Calculated properties

We ran B2GP-PLYP-D3(BJ)//ωB97X-D3(BJ) on the gas-phase dissociative ionization e⁻ + HCO → CO⁺ + H + 2 e⁻ (remark: not checked against measurements) and found that its thermochemical onset at 0 K is 14.69 eV.
When the gas-phase dissociative ionization e⁻ + SeCl(NCO) → SeCl + NCO⁺ + 2 e⁻ is calculated with PBE0-D3(BJ)//ωB97X-D3(BJ) (remark: not checked against measurements), the thermochemical onset at 0 K is 14.22 eV.
When the gas-phase dissociative electron attachment e⁻ + BCl2(OSiMe3) → BCl(OSiMe3) + Cl⁻ is calculated with ωB97M-V//ωB97X-D3(BJ) (remark: not checked against measurements), the thermochemical onset at 0 K is 1.66 eV.
We ran PBE0-D3(BJ)//ωB97X-D3(BJ) on the gas-phase dissociative ionization e⁻ + OiPr → MeCHO⁺ + CH3 + 2 e⁻ (parent molecule: isopropoxyl radical) (remark: not checked against measurements) and found that its thermochemical onset at 0 K is 10.37 eV.